Computed values

Crystal; Symmetry; System; Method; Remark; Result
anatase TiO2 co-doped with 1 La and 1 V on Ti sites per 16 formula units; -; relaxed to zero stress, lowest-energy configuration sampled, SG P1; DFT (PBEsol); not checked against measurements; "min. optical phonon freq. at Γ (48 atoms/cell, no NAC) 55 cm-1; frequency of the hardest optical Γ mode in the 48-atom cell with no LO-TO correction 986 cm-1"
Si2N2O; Cmc21; N on O's site next to interstitial H, in its lowest form at each charge; DD-r2SCAN; "the pair may not be bound; not checked against measurements"; "E(0/2−) - E_VBM 6.48 eV; pressure dependence of the (0/-2) level above EV, d(ET − EV)/dP 33 meV/GPa; shift per unit pressure of the (0/-2) trap depth measured from the conduction band edge, EC − ET 30 meV/GPa"
INT1 for F⁻-mediated Si–N bond cleavage in SiF3–NHCH3 (SiCN cluster model) in water; -; "3 further explicit waters, etchant at 1 mol/L, associative path; at this point: adduct"; B3LYP-D4/C-PCM; -; distance between the central Si and the leaving N 1.726 Å
a-Ru36Al24O40; -; structure obtained by quenching the liquid; LDA on PBEsol geometries; "its elements have begun to separate, so it may depend on the cell's size; a learned potential made the glass"; Fermi-level density of states 0.43 states/(eV atom)
bare HfN(100) following fluorine adsorption, 1.2 × 10¹⁴ cm⁻² F added; -; removal of one surface atom as HfF(g), periodic surface cell, 0.81 nm² in area; rev-vdW-DF2//r2SCAN+rVV10; "not checked against measurements; an upper bound"; lowest removal energy found among the sites, with any ligands supplied by the surface 7.86 eV
Mg on the Ti site at the 180° ferroelectric domain wall on the (100) plane in tetragonal BaTiO3; -; film lattice parameters a and b pinned to SrTiO3, defect charge -2, on site (0.5, 0.5, 0.5) of the non-polar prototype cell, one defect in every 65 Å² of wall plane; r2SCAN+rVV10; "not checked against measurements; the defect partly reverses its neighbours; uncorrected for its images' field, which can attract the wall"; "defect–wall interaction energy, with attraction counted as positive 0.033 eV; magnitude of the energy change of the defect from one domain to the other 0.000 eV"
F_O in amorphous In-Zn oxide (In:Zn = 1:2); -; former O site (originally 3 × Zn at 1.92/1.99/2.08 Å, 1 × In at 2.10 Å), EF at CB edge, vs. 1/2 F2 and 1/2 O2; DD-PBE0; "a learned potential made the glass; not checked against measurements; one site in one model"; defect formation energy E^f[X^q] for q = +1 -0.99 eV
Ta(110) (clean surface); -; "N atom (in H3N2; bonded to 2 H and N, and to Ta of the surface) of the adsorbed product of the step N2H4 → NHNH2* + H* (N2H4 dissociates at a bond to H), at a coverage of 0.81/nm²"; RPBE ΔSCF on r2SCAN+rVV10 geometries; the product may have lower forms; N 1s core-level binding energy relative to EF (calibrated against one experimental peak) 400.46 eV
HfC; Fm-3m; iron diffusing by the vacancy mechanism, substitutional on the C site, paired with V_C; RPBE on r2SCAN geometries; not checked against measurements; Eb(solute–vacancy), with Eb > 0 for attraction 0.21 eV
the reaction AlCpI2* → AlCpI* + I* on Al/Ir-terminated IrAl(110); -; -; harmonic transition-state theory on optB88-vdW//rev-vdW-DF2; "the same calculation in rev-vdW-DF2 missed its lab check on barriers; an adsorbate's ring lies on the surface, and has nearly left its metal; no saddle was found on the path"; "log10 k_fwd (s⁻¹) at 200 °C 10.2; log10 k_fwd (s⁻¹) at 300 °C 10.9; log10 k_fwd (s⁻¹) at 400 °C 11.3; lg(k_rev/s⁻¹) at 300 °C, site-normalised, unit coverages 7.7"
monoclinic Ga2O3; -; Li_Ga–H_i, Ga site surrounded by 4 O atoms averaging 1.84 Å away, m_tot(q = +1) = 2 μB, m_tot(q = 0) = 1 μB; r2SCAN + one-dimensional multiphonon theory with HSE06 coupling; "the host also self-traps holes; from an extrapolated curve; such values missed their lab check badly, and real capture can be far faster"; σp(T = 300 K) for direct multiphonon capture of a hole at a defect of charge 0 2.9e-16 cm²
a-InZnO (In:Zn = 2:1); -; "In atom (bonded to 5 O; 3.58 Å from the defect) at an O vacancy with one H 3.1 Å away (charge -1; as H on metal; the missing O was bonded to 3 In; the metals nearest to the vacant site are In at 1.5 Å, In at 2.1 Å, In at 2.4 Å, Zn at 2.4 Å and In at 3.6 Å)"; r2SCAN meta-GGA; "such values missed their lab check, which had only other elements; a learned potential made the glass; it may ionize in a larger cell; metals trap two of the electrons, and in HSE06 such forms are almost never as stable as charge +1; includes a lasting rearrangement of the glass"; "¹¹⁵In quadrupolar coupling constant C_Q 318 MHz; asymmetry parameter of the nuclear quadrupole interaction 0.77"
CdSe; F-43m; (111) surface plane, 21.2 Å thick slab, stepped cut, 8.67 × 8.67 Å surface cell, γ = 60°, Se atom 0.02 Å below the topmost atom on one of the two faces; r2SCAN meta-GGA; may depend on the slab's thickness; "Bader charge -0.69 e; nearest Se–Cd separation 2.561 Å"
a-InGaO (In:Ga = 1:2); -; "Ga atom (bonded to 5 O; 2.79 Å from the defect) at an O vacancy with one H 2.7 Å away (charge -1; as H on metal; the missing O was bonded to 1 In and 2 Ga; the metals nearest to the vacant site are Ga at 0.8 Å, In at 2.3 Å, Ga at 2.8 Å, Ga at 3.2 Å and Ga at 3.5 Å)"; r2SCAN meta-GGA; "such values missed their lab check; a learned potential made the glass; metals trap two of the electrons, and in HSE06 such forms are almost never as stable as charge +1"; "⁷¹Ga quadrupolar coupling constant C_Q 8.7 MHz; asymmetry parameter of the nuclear quadrupole interaction 0.75"
Si3N4 (amorphous, surface NH2: 4.3 nm⁻², surface NH: 4.3 nm⁻²); -; "etch step (*N)SiF3 + HF(g) → *NH + SiF4(g) (HF breaking the last Si-N back bond; once the site has reacted with 2 HF), Si center with bond distances of 1.57, 1.58 and 1.59 Å to F and 1.68 Å to N before reaction, 1.68 Å bond cleaved, 1.16 nm² simulation cell"; r2SCAN+rVV10; "its edge-sharing tetrahedra may be unusually reactive; one patch of a glass that a learned potential made; one site of one small amorphous model; the reference surface relaxed to a lower form; the surface is metastable, as it has a lower form"; calculated HOMO–LUMO gap of the thin slab after the step (including surface states, any gaseous product removed) 4.03 eV
Si(111), with one H on each top Si atom; -; etch step (*Si)3Si(CH3) + HCl(g) → (*Si)2SiCl(CH3) + *SiH (HCl breaking the Si-Si back bond), 1.15 nm² cell; r2SCAN+rVV10; -; "Si-Cl distance at the transition state (a bond that the reaction forms) 3.05 Å; Si-H distance at the transition state (a bond that the reaction forms) 1.70 Å; scissile Cl–H bond length in the transition structure 2.01 Å; scissile Si–Si bond length in the transition-state geometry 2.75 Å; TS imag. freq. (lower limit) 395 cm-1"
AuAl2; Fm-3m; Ar trapped at a vacancy of Al, Ar next to 4 Au and 6 Al; r2SCAN meta-GGA; -; "nearest Ar–Au separation 2.82 Å; nearest Ar–Al separation 3.14 Å; distance from Ar to the nearest ideal Al lattice site (vacant) 0.00 Å"
wurtzite AlN; P63mc; B on Al's site next to a vacancy of N, net spin 0 μB at charge +1 and 1 μB at charge 0; r2SCAN meta-GGA; such values missed their lab check; emission linewidth at 0 K for hole capture by the 0 charge state 0.67 eV
gas-phase dissociative electron attachment e⁻ + Co(CO)(NO)(PMe3) → Co(CO)(PMe3) + NO⁻; -; -; r2SCAN-D4//ωB97X-D3(BJ); not checked against measurements; thermodynamic threshold (T = 0 K) 2.28 eV
[Cr(HSO4)(H2O)5]²⁺ in aqueous solution; -; "octahedral, quartet, ligand bound by 1 sulfuryl O, protonated at sulfuryl O; ligand, in any protonation state: sulfate"; B3LYP-D4/C-PCM with no outer waters; -; "bond length Cr–O(sulfuryl) 1.959 Å; r_min(Cr–O_water) 1.987 Å; greatest chromium–oxygen bond length to an aqua ligand 2.019 Å"
O_i in the interfacial region of HfO2 on Si(001); -; 0.7 Å into the Si from interface 1, the upper (001) face of Si against HfO2, bonded to 2 Hf + 1 Si at charge 0, bonded to 3 Hf at charge -2; HSE06 hybrid DFT; "one site in one model; one charge is only metastable; includes a wider rearrangement of the stack; the defect moves or rebonds away from this site; not converged with the cell's size; its depth differs with its charge; this method missed its lab check"; "(0/-2) charge transition level above the Si VBM 1.56 eV; trap depth below the Si conduction band, 0/-2 transition -0.43 eV; (0/-2) charge transition level above the VBM of amorphous HfO2 3.77 eV; E_CBM(a-HfO2) − ε(0/-2) 1.78 eV"
the reaction 2 Ni(dmap)2(g) + SiH3CH3(g) → Ni2Si(s) + 2 Hdmap(g) + 2 CH3N(CH3)CH2C(CH3)O(g) + 3/2 H2(g) + CH3(g); -; Hdmap: 1-dimethylamino-2-propanol, dmap: 1-dimethylamino-2-propoxide; CCSD(T) with measured sublimation enthalpies and rev-vdW-DF2's formation energy of the solid; -; ΔrH(298 K) 1.54 eV
reaction Cu(Cp)* → Cu* + (Cp)* on Al/Cu-terminated η2-CuAl(001) (axes b < c < a); -; -; harmonic transition-state theory on r2SCAN+rVV10//rev-vdW-DF2; the same calculation in rev-vdW-DF2 missed its lab check on barriers; "log10 k_fwd (s⁻¹) at 200 °C 4.2; log10 k_fwd (s⁻¹) at 300 °C 5.5; log10 k_fwd (s⁻¹) at 400 °C 6.5; lg(k_rev/s⁻¹) at 300 °C, site-normalised, unit coverages 9.9"
amorphous Ga-Zn oxide (Ga:Zn = 1:5); -; "O atom (bonded to 1 Ga and 2 Zn; 3.61 Å from the defect) at an O vacancy (charge 0; the missing O was bonded to 1 Ga and 3 Zn; nearest metals Ga at 1.4 Å, Zn at 1.7 Å, Zn at 2.0 Å, Zn at 2.3 Å and Zn at 3.4 Å)"; r2SCAN meta-GGA; "such values missed their lab check; a learned potential made the glass"; "C_Q(¹⁷O) 5.04 MHz; asymmetry parameter of the nuclear quadrupole interaction 0.62"